Simulation summary

Crystal  Space group  Functional  Result
Bi₃ClS₄  R3m  r2SCAN  energy of formation -0.53 eV/atom
HfTi2TaN4  P63/mmc  r2SCAN  shear modulus 181 GPa; Young's modulus 452 GPa